Relaxed structures from a DFT study of interstitial B at the Si core of the Frank partial of vacancy type in SiC (P63mc)

They can include metastable forms and reference structures, such as a clean host or a free molecule. Learned potentials proposed many of the starting structures, and made any amorphous part.

The defect in the dipole's cell (BC360Si360, charge +1), relaxed in r2SCAN:
721
Lattice="15.9459 -19.0004 0.0069 16.0182 19.0004 0.1043 0 0 12.3107" pbc="T T T"
Si 21.263 -10.886 0.049
C 15.931 -9.076 0.037
Si 14.173 -8.369 0.03
Si 10.656 -5.572 0.023
C 21.249 -8.995 0.056
Si 19.466 -8.442 0.053
Si 24.794 -8.038 0.069
C 19.469 -6.555 0.072
C 14.188 -6.491 0.053
Si 15.973 -5.934 0.069
Si 21.22 -5.882 0.08
C 16.02 -4.063 0.101
C 21.226 -4.022 0.098
C 10.704 -3.709 0.07
Si 17.78 -3.443 0.105
Si 22.957 -3.369 0.106
Si 12.542 -3.337 0.102
C 17.86 -1.568 0.137
C 23.061 -1.509 0.143
Si 21.298 -0.937 0.148
C 8.988 2.865 0.123
C 24.705 3.129 0.12
C 19.492 3.417 0.134
Si 21.25 3.98 0.122
Si 16.028 4.057 0.144
C 10.688 5.607 0.118
Si 7.118 5.747 0.071
C 21.279 5.839 0.099
C 16.009 5.931 0.12
Si 12.455 6.377 0.119
Si 17.768 6.571 0.112
C 7.126 7.656 0.07
C 12.465 8.257 0.1
C 17.767 8.463 0.093
Si 10.657 8.684 0.092
Si 15.989 9.079 0.094
C 10.659 10.57 0.073
C 12.685 -1.512 0.18
Si 10.975 -0.87 0.232
Si 16.119 -0.937 0.15
C 16.121 0.929 0.178
C 21.261 0.903 0.184
Si 19.521 1.547 0.166
Si 14.384 1.55 0.2
C 14.291 3.41 0.158
Si 10.732 3.747 0.154
C 11.04 0.919 0.291
Si 9.22 1.024 0.4
Si 24.388 1.368 0.404
Si 6.357 0.23 1.23
C 7.995 -3.319 1.413
Si 4.458 -2.306 1.428
C 4.495 -0.357 1.355
Si 0.806 0.324 1.444
C 16.791 -16.752 1.484
C 18.62 -14.2 1.529
C 13.236 -14.039 1.517
Si 15.037 -13.488 1.526
C 9.732 -11.097 1.531
Si 13.285 -10.824 1.546
C 7.942 -8.388 1.51
Si 11.509 -8.149 1.546
C 6.162 -5.675 1.485
Si 7.967 -5.224 1.47
C 2.629 -2.902 1.457
C 25.384 0.371 1.537
C 6.35 2.286 1.486
Si 2.671 2.878 1.48
Si 20.408 -13.519 1.555
C 15.041 -11.571 1.552
C 20.401 -11.588 1.58
Si 18.606 -10.999 1.569
C 18.594 -9.1 1.587
C 13.261 -8.933 1.562
C 23.923 -8.745 1.608
Si 16.824 -8.46 1.582
Si 22.114 -8.312 1.603
C 16.836 -6.571 1.606
C 22.112 -6.444 1.615
C 11.513 -6.267 1.562
Si 18.599 -5.944 1.615
Si 13.332 -5.834 1.594
Si 23.863 -5.732 1.62
C 18.632 -4.07 1.64
C 13.39 -3.985 1.637
C 23.844 -3.915 1.626
Si 15.172 -3.42 1.645
Si 20.377 -3.415 1.644
Si 9.812 -3.011 1.612
Si 25.491 -2.992 1.616
C 29.116 -2.933 1.588
Si 24.211 -1.141 1.602
C 30.918 -0.306 1.566
Si 27.277 0.512 1.55
C 27.381 2.512 1.598
Si 29.206 3.028 1.6
Si 8.038 3.308 1.636
Si 23.87 3.845 1.638
C 8.029 5.22 1.622
C 23.931 5.67 1.628
Si 25.758 6.011 1.62
Si 9.776 6.098 1.649
Si 20.415 6.505 1.64
C 9.796 7.984 1.633
Si 7.981 8.373 1.611
C 15.121 8.425 1.636
C 20.418 8.387 1.625
Si 23.992 8.724 1.62
Si 13.327 8.944 1.635
Si 18.654 9.076 1.628
C 13.316 10.847 1.616
C 18.64 10.975 1.613
Si 11.507 11.303 1.609
Si 22.199 11.416 1.61
Si 16.857 11.633 1.612
C 11.49 13.229 1.596
C 16.84 13.555 1.595
Si 13.221 14.09 1.595
Si 18.639 14.173 1.587
Si 14.984 16.755 1.574
C 15.268 -1.556 1.687
C 20.46 -1.551 1.683
Si 13.541 -0.916 1.717
Si 18.709 -0.941 1.683
C 13.564 0.926 1.748
C 18.705 0.925 1.713
Si 22.174 1.525 1.719
Si 16.958 1.562 1.712
C 11.677 3.322 1.704
C 16.896 3.438 1.684
C 22.092 3.371 1.671
Si 13.407 3.991 1.692
Si 18.64 4.055 1.674
C 13.37 5.843 1.662
C 18.641 5.929 1.652
Si 15.123 6.538 1.656
C 9.945 -1.179 1.801
Si 11.824 1.507 1.804
C 8.761 -0.069 2.048
C 7.281 -0.561 2.617
Si 7.178 -2.511 2.907
Si 3.573 0.305 2.929
C 14.054 -16.693 3.029
Si 15.886 -16.097 3.03
Si 8.843 -7.849 3.049
C 8.828 -5.951 3.027
Si 5.311 -4.947 3.017
C 5.344 -3.004 2.977
C 1.728 -0.325 2.972
Si 24.618 1.239 2.996
C 3.591 2.237 3.01
Si 5.407 2.908 3.034
C 15.917 -14.173 3.06
Si 17.717 -13.556 3.072
Si 12.385 -13.301 3.06
C 17.716 -11.638 3.101
C 12.38 -11.389 3.081
Si 15.941 -10.971 3.095
Si 21.263 -10.888 3.128
Si 10.636 -10.567 3.072
C 15.931 -9.076 3.115
C 21.249 -9 3.136
C 10.597 -8.679 3.08
Si 14.173 -8.368 3.108
Si 19.468 -8.439 3.131
C 14.188 -6.491 3.131
Si 15.973 -5.933 3.147
Si 10.655 -5.572 3.1
C 10.703 -3.709 3.147
C 26.495 -3.334 3.147
Si 28.176 -2.337 3.128
C 23.153 -1.431 3.148
C 28.116 -0.276 3.095
Si 29.997 0.353 3.108
C 24.689 3.072 3.143
Si 26.563 3.32 3.145
C 5.385 4.872 3.086
Si 7.118 5.746 3.149
C 7.126 7.655 3.148
Si 19.536 11.587 3.149
C 14.146 13.495 3.137
C 19.526 13.506 3.13
Si 15.93 14.187 3.132
C 15.907 16.116 3.115
Si 17.733 16.75 3.099
Si 24.798 -8.048 3.152
C 19.474 -6.55 3.15
C 24.801 -6.178 3.154
Si 21.228 -5.875 3.156
Si 26.521 -5.27 3.151
C 16.02 -4.062 3.179
C 21.245 -4.005 3.172
Si 17.78 -3.442 3.182
Si 12.541 -3.337 3.18
Si 22.985 -3.336 3.158
C 17.856 -1.568 3.215
Si 16.118 -0.937 3.227
Si 21.358 -0.919 3.207
C 8.988 2.866 3.2
C 14.292 3.41 3.234
C 19.494 3.421 3.216
Si 10.731 3.747 3.232
Si 21.244 3.993 3.212
Si 16.029 4.057 3.22
C 26.597 5.239 3.155
C 10.688 5.606 3.196
C 16.009 5.93 3.197
C 21.276 5.852 3.184
Si 23.069 6.346 3.164
Si 12.456 6.376 3.197
Si 17.769 6.571 3.188
C 23.074 8.212 3.162
C 12.468 8.255 3.178
C 17.767 8.463 3.17
Si 10.66 8.681 3.169
Si 21.318 8.96 3.163
Si 15.99 9.079 3.171
C 10.664 10.565 3.151
C 21.301 10.847 3.151
C 15.973 10.982 3.154
Si 14.174 11.553 3.152
C 12.683 -1.512 3.257
Si 10.974 -0.87 3.31
C 16.125 0.929 3.25
C 21.337 0.92 3.282
Si 14.386 1.551 3.274
Si 19.563 1.554 3.25
C 11.039 0.919 3.368
Si 9.219 1.025 3.477
Si 6.357 0.23 4.308
C 4.495 -0.358 4.434
Si 7.966 -5.224 4.548
C 7.995 -3.319 4.491
C 2.629 -2.902 4.536
Si 4.458 -2.306 4.506
Si 0.804 0.323 4.523
C 25.322 0.42 4.506
C 16.79 -16.754 4.563
C 18.62 -14.201 4.607
C 13.235 -14.041 4.594
Si 15.035 -13.489 4.603
Si 20.408 -13.519 4.633
C 15.04 -11.572 4.629
C 9.729 -11.1 4.607
Si 18.606 -10.999 4.646
Si 13.284 -10.825 4.624
C 13.261 -8.934 4.639
C 7.943 -8.385 4.589
Si 11.51 -8.148 4.625
C 11.513 -6.267 4.64
C 6.162 -5.675 4.563
C 30.914 -0.308 4.645
Si 27.242 0.517 4.612
C 6.35 2.285 4.564
Si 2.671 2.878 4.558
C 20.4 -11.59 4.658
C 18.594 -9.099 4.664
C 23.922 -8.75 4.688
Si 16.825 -8.46 4.66
Si 22.115 -8.312 4.679
C 16.837 -6.57 4.683
C 22.114 -6.442 4.691
Si 18.602 -5.941 4.691
Si 13.332 -5.834 4.672
Si 23.862 -5.723 4.69
C 18.637 -4.066 4.714
C 13.389 -3.985 4.714
C 23.842 -3.901 4.692
Si 15.17 -3.42 4.722
Si 20.385 -3.408 4.713
Si 9.812 -3.011 4.689
Si 25.496 -2.987 4.689
C 29.115 -2.936 4.669
C 20.483 -1.543 4.736
Si 24.227 -1.121 4.658
Si 18.72 -0.94 4.748
C 27.377 2.513 4.671
Si 29.202 3.026 4.676
Si 8.038 3.308 4.714
Si 23.871 3.807 4.69
C 8.029 5.22 4.7
C 23.931 5.648 4.686
C 13.37 5.842 4.739
C 18.639 5.93 4.73
Si 25.753 6.004 4.699
Si 9.777 6.098 4.727
Si 15.123 6.537 4.733
Si 20.41 6.512 4.72
C 9.797 7.983 4.711
Si 7.981 8.371 4.69
C 15.122 8.424 4.714
C 20.415 8.392 4.704
Si 23.993 8.729 4.7
Si 13.328 8.942 4.713
Si 18.652 9.078 4.706
C 13.318 10.843 4.695
C 18.639 10.976 4.691
Si 11.51 11.298 4.691
Si 22.199 11.416 4.688
Si 16.856 11.633 4.69
C 11.495 13.217 4.683
C 16.839 13.555 4.674
Si 13.22 14.087 4.676
Si 18.638 14.173 4.665
Si 14.982 16.753 4.654
C 15.263 -1.556 4.762
Si 13.538 -0.916 4.793
C 13.563 0.926 4.822
C 18.71 0.926 4.781
Si 16.961 1.562 4.782
C 11.677 3.322 4.782
C 16.894 3.438 4.761
C 22.089 3.359 4.754
Si 13.407 3.991 4.769
Si 18.637 4.056 4.752
C 9.945 -1.179 4.878
Si 11.823 1.508 4.88
Si 22.181 1.514 4.893
C 8.761 -0.069 5.126
C 7.281 -0.561 5.695
Si 24.49 1.27 5.917
Si 7.179 -2.511 5.985
Si 3.572 0.305 6.008
C 14.049 -16.694 6.105
Si 15.882 -16.098 6.108
C 15.915 -14.174 6.137
Si 17.715 -13.557 6.149
Si 12.383 -13.3 6.137
Si 10.636 -10.57 6.149
Si 8.844 -7.849 6.129
C 8.828 -5.951 6.105
Si 5.311 -4.948 6.095
C 5.345 -3.004 6.055
C 1.726 -0.325 6.05
C 3.59 2.237 6.088
Si 5.407 2.908 6.112
C 17.716 -11.639 6.178
C 12.381 -11.388 6.159
Si 15.941 -10.972 6.173
Si 21.263 -10.888 6.206
C 15.931 -9.077 6.192
C 21.249 -8.999 6.213
C 10.596 -8.68 6.157
Si 14.173 -8.369 6.185
Si 19.468 -8.439 6.208
Si 24.797 -8.045 6.228
C 19.474 -6.55 6.227
C 14.188 -6.491 6.208
C 24.799 -6.173 6.228
Si 15.973 -5.933 6.224
Si 21.227 -5.873 6.23
Si 10.656 -5.572 6.179
Si 26.518 -5.266 6.229
C 21.242 -4.005 6.245
C 10.703 -3.709 6.225
Si 22.979 -3.328 6.223
C 26.49 -3.331 6.229
Si 28.166 -2.334 6.204
C 23.138 -1.428 6.204
C 28.09 -0.275 6.163
Si 29.983 0.354 6.181
C 24.696 3.087 6.195
Si 26.549 3.322 6.215
C 5.384 4.871 6.164
C 26.601 5.242 6.231
Si 7.118 5.746 6.227
Si 23.071 6.334 6.233
C 7.126 7.654 6.227
C 23.075 8.205 6.236
C 17.767 8.463 6.249
Si 10.66 8.682 6.248
Si 21.319 8.957 6.241
Si 15.99 9.079 6.249
C 10.663 10.567 6.232
C 21.301 10.846 6.229
C 15.972 10.982 6.233
Si 14.173 11.553 6.231
Si 19.536 11.586 6.227
C 14.145 13.496 6.218
C 19.526 13.506 6.208
Si 15.93 14.187 6.211
C 15.905 16.116 6.194
Si 17.732 16.75 6.178
C 16.019 -4.063 6.254
Si 17.779 -3.442 6.255
Si 12.541 -3.337 6.257
C 17.854 -1.568 6.278
C 12.684 -1.512 6.335
Si 16.116 -0.937 6.298
Si 21.34 -0.922 6.28
C 16.119 0.929 6.32
Si 14.382 1.551 6.348
Si 19.529 1.552 6.335
C 8.988 2.866 6.278
C 14.29 3.411 6.311
C 19.487 3.421 6.294
Si 10.732 3.747 6.309
Si 21.239 3.995 6.285
Si 16.027 4.058 6.297
C 10.688 5.606 6.274
C 16.008 5.931 6.275
C 21.273 5.852 6.26
Si 12.456 6.376 6.274
Si 17.767 6.572 6.267
C 12.467 8.255 6.255
Si 10.974 -0.87 6.388
C 11.04 0.919 6.445
C 21.27 0.911 6.386
Si 9.22 1.025 6.555
Si 6.357 0.23 7.385
C 25.264 0.43 7.446
C 4.495 -0.358 7.511
C 16.787 -16.753 7.64
C 6.162 -5.676 7.641
Si 7.967 -5.224 7.626
C 7.995 -3.319 7.569
C 2.629 -2.903 7.613
Si 4.458 -2.306 7.584
Si 0.799 0.324 7.599
C 6.351 2.285 7.642
Si 2.669 2.877 7.636
C 18.619 -14.201 7.684
C 13.232 -14.042 7.671
Si 15.033 -13.49 7.68
Si 20.408 -13.519 7.71
C 15.04 -11.573 7.706
C 20.4 -11.588 7.736
C 9.729 -11.102 7.685
Si 18.606 -10.999 7.724
Si 13.284 -10.825 7.701
C 18.594 -9.099 7.741
C 13.261 -8.934 7.717
Si 16.824 -8.461 7.737
C 7.942 -8.39 7.667
Si 11.51 -8.149 7.702
C 11.513 -6.268 7.718
Si 13.332 -5.834 7.749
C 29.108 -2.929 7.749
Si 24.204 -1.11 7.712
C 30.902 -0.306 7.721
Si 27.194 0.526 7.668
C 27.367 2.512 7.743
Si 23.872 3.807 7.747
Si 18.639 14.173 7.743
Si 14.977 16.755 7.732
C 23.922 -8.745 7.766
Si 22.114 -8.31 7.756
C 16.835 -6.572 7.76
C 22.111 -6.44 7.768
Si 18.598 -5.944 7.768
Si 23.859 -5.719 7.762
C 18.629 -4.071 7.79
C 13.39 -3.985 7.792
C 23.836 -3.899 7.761
Si 15.172 -3.42 7.799
Si 20.373 -3.417 7.783
Si 9.813 -3.011 7.767
Si 25.481 -2.971 7.763
C 15.268 -1.555 7.839
C 20.447 -1.558 7.796
Si 18.697 -0.942 7.818
Si 29.193 3.024 7.752
Si 8.038 3.308 7.792
C 16.889 3.439 7.839
C 22.085 3.363 7.823
Si 13.406 3.991 7.847
Si 18.633 4.058 7.83
C 8.029 5.22 7.778
C 23.932 5.646 7.76
C 13.37 5.843 7.817
C 18.639 5.931 7.808
Si 25.755 6.002 7.774
Si 9.776 6.098 7.805
Si 15.122 6.538 7.811
Si 20.413 6.507 7.799
C 9.796 7.984 7.789
Si 7.981 8.374 7.768
C 15.121 8.425 7.792
C 20.417 8.388 7.783
Si 23.993 8.721 7.777
Si 13.326 8.944 7.791
Si 18.653 9.077 7.785
C 13.315 10.847 7.773
C 18.64 10.975 7.769
Si 11.507 11.305 7.771
Si 22.2 11.415 7.766
Si 16.857 11.633 7.768
C 11.489 13.231 7.767
C 16.841 13.555 7.751
Si 13.218 14.092 7.755
Si 13.541 -0.915 7.871
C 13.564 0.927 7.899
C 18.669 0.924 7.855
Si 16.938 1.563 7.858
C 11.677 3.322 7.859
C 9.946 -1.179 7.956
Si 11.824 1.507 7.958
Si 22.133 1.517 7.953
C 8.762 -0.069 8.204
C 7.282 -0.56 8.772
Si 24.442 1.28 8.843
C 5.345 -3.004 9.133
Si 7.179 -2.511 9.063
C 1.725 -0.325 9.125
Si 3.572 0.305 9.084
C 14.043 -16.69 9.183
Si 15.88 -16.097 9.185
C 15.915 -14.173 9.215
Si 17.715 -13.557 9.227
Si 12.382 -13.299 9.215
C 12.381 -11.387 9.236
Si 15.941 -10.971 9.25
Si 10.635 -10.572 9.227
C 10.596 -8.682 9.235
Si 8.844 -7.851 9.205
C 8.828 -5.952 9.182
Si 5.311 -4.948 9.172
C 23.062 -1.457 9.244
C 28.061 -0.262 9.243
C 3.59 2.237 9.165
Si 5.407 2.908 9.189
C 5.384 4.872 9.242
C 17.716 -11.639 9.256
Si 21.263 -10.886 9.284
C 15.931 -9.077 9.269
C 21.249 -8.995 9.292
Si 14.173 -8.368 9.262
Si 19.467 -8.44 9.286
Si 24.794 -8.037 9.307
C 19.471 -6.552 9.305
C 14.188 -6.491 9.286
C 24.793 -6.158 9.307
Si 15.972 -5.934 9.301
Si 21.222 -5.876 9.307
Si 10.656 -5.572 9.256
Si 26.51 -5.253 9.311
C 16.019 -4.063 9.333
C 21.23 -4.012 9.321
C 10.704 -3.709 9.302
Si 17.779 -3.444 9.335
Si 12.542 -3.337 9.335
Si 22.957 -3.336 9.281
C 26.469 -3.291 9.314
Si 28.162 -2.314 9.283
Si 21.284 -0.937 9.332
Si 29.971 0.359 9.256
C 24.701 3.076 9.257
Si 26.546 3.319 9.286
C 26.6 5.239 9.309
Si 7.118 5.747 9.305
C 21.276 5.842 9.342
Si 23.076 6.317 9.315
Si 17.767 6.572 9.345
C 7.126 7.656 9.304
C 23.077 8.193 9.316
C 12.465 8.257 9.333
C 17.766 8.463 9.327
Si 10.657 8.684 9.325
Si 21.321 8.953 9.319
Si 15.989 9.079 9.327
C 10.659 10.571 9.309
C 21.303 10.843 9.307
C 15.972 10.982 9.31
Si 14.173 11.555 9.308
Si 19.537 11.585 9.304
C 14.146 13.497 9.294
C 19.527 13.505 9.285
Si 15.931 14.188 9.288
C 15.906 16.117 9.27
Si 17.732 16.75 9.254
C 17.857 -1.569 9.363
C 12.686 -1.511 9.413
Si 16.117 -0.937 9.38
C 16.114 0.929 9.404
C 21.209 0.896 9.42
Si 19.491 1.55 9.397
Si 14.379 1.551 9.429
C 8.988 2.865 9.356
C 14.289 3.411 9.39
C 19.486 3.42 9.37
Si 10.732 3.747 9.387
Si 21.245 3.984 9.36
Si 16.025 4.058 9.376
C 10.688 5.607 9.351
C 16.008 5.931 9.353
Si 12.455 6.377 9.352
Si 10.976 -0.87 9.465
C 11.041 0.919 9.524
Si 9.221 1.025 9.632
Si 6.357 0.23 10.463
B 25.227 0.544 10.548
C 7.995 -3.319 10.646
C 4.495 -0.357 10.588
C 16.788 -16.752 10.717
C 13.238 -14.034 10.75
C 7.942 -8.391 10.744
C 6.162 -5.676 10.718
Si 7.967 -5.225 10.703
C 2.629 -2.903 10.69
Si 4.458 -2.306 10.661
Si 0.8 0.325 10.674
C 6.351 2.286 10.719
Si 2.67 2.878 10.713
C 18.619 -14.2 10.762
Si 15.037 -13.486 10.758
Si 20.408 -13.519 10.788
C 15.042 -11.57 10.784
C 20.4 -11.588 10.813
C 9.726 -11.108 10.763
Si 18.606 -10.999 10.801
Si 13.285 -10.823 10.778
C 18.593 -9.1 10.818
C 13.262 -8.933 10.794
C 23.922 -8.744 10.842
Si 16.824 -8.461 10.814
Si 22.117 -8.303 10.834
Si 11.51 -8.148 10.779
C 16.834 -6.572 10.838
C 22.116 -6.426 10.846
C 11.514 -6.267 10.795
Si 18.598 -5.945 10.847
Si 13.332 -5.834 10.827
Si 23.865 -5.692 10.842
C 23.837 -3.841 10.846
Si 9.813 -3.011 10.845
Si 25.484 -2.91 10.845
C 29.111 -2.927 10.821
Si 23.902 -1.12 10.847
C 30.905 -0.304 10.793
Si 27.234 0.557 10.802
C 27.371 2.545 10.831
Si 29.2 3.036 10.832
Si 23.886 3.751 10.838
C 23.934 5.609 10.847
Si 7.98 8.375 10.845
C 13.315 10.847 10.85
C 18.64 10.975 10.846
Si 11.508 11.305 10.845
Si 22.2 11.414 10.843
Si 16.857 11.633 10.845
C 11.491 13.229 10.836
C 16.841 13.555 10.828
Si 13.22 14.093 10.829
Si 18.639 14.173 10.82
Si 14.979 16.756 10.806
C 18.631 -4.071 10.87
C 13.39 -3.985 10.87
Si 15.172 -3.42 10.878
Si 20.377 -3.42 10.87
C 15.269 -1.555 10.92
C 20.463 -1.556 10.896
Si 18.704 -0.944 10.907
C 18.674 0.922 10.94
Si 22.076 1.462 10.936
Si 16.94 1.561 10.942
Si 8.038 3.308 10.869
C 11.677 3.322 10.938
C 22.101 3.31 10.895
C 16.89 3.438 10.917
Si 13.406 3.991 10.926
Si 18.634 4.056 10.907
C 8.029 5.22 10.856
C 13.37 5.843 10.895
C 18.639 5.93 10.886
Si 25.753 5.993 10.852
Si 9.776 6.099 10.882
Si 15.122 6.538 10.889
Si 20.413 6.506 10.875
C 9.795 7.985 10.866
C 15.12 8.425 10.87
C 20.416 8.387 10.86
Si 23.993 8.721 10.854
Si 13.326 8.944 10.868
Si 18.653 9.077 10.862
C 9.946 -1.179 11.034
Si 13.542 -0.916 10.95
C 13.564 0.926 10.981
Si 11.824 1.507 11.037
C 23.823 0.762 11.121
C 8.762 -0.069 11.282
C 7.282 -0.56 11.85
Si 7.179 -2.511 12.14
Si 5.311 -4.948 12.249
C 5.345 -3.004 12.21
C 1.726 -0.325 12.202
Si 3.572 0.305 12.161
C 3.59 2.237 12.242
C 14.052 -16.69 12.26
Si 15.884 -16.095 12.263
C 15.917 -14.172 12.293
Si 17.716 -13.556 12.305
Si 12.387 -13.294 12.292
C 17.716 -11.638 12.334
C 12.383 -11.385 12.314
Si 15.942 -10.971 12.328
Si 10.636 -10.57 12.303
C 10.597 -8.68 12.311
Si 8.844 -7.85 12.282
C 8.828 -5.951 12.26
C 28.119 -0.268 12.331
Si 29.997 0.357 12.339
Si 5.407 2.908 12.267
C 5.384 4.872 12.319
C 15.907 16.117 12.346
Si 17.733 16.751 12.331
C 24.794 -6.159 12.378
Si 26.513 -5.256 12.374
C 26.477 -3.291 12.369
Si 28.178 -2.32 12.359
Si 26.558 3.333 12.386
C 26.606 5.248 12.391
Si 23.076 6.323 12.388
C 23.077 8.197 12.39
Si 21.321 8.954 12.395
C 21.303 10.844 12.384
C 15.972 10.982 12.387
Si 14.174 11.554 12.385
Si 19.537 11.586 12.382
C 14.147 13.497 12.369
C 19.527 13.505 12.363
Si 15.931 14.188 12.364
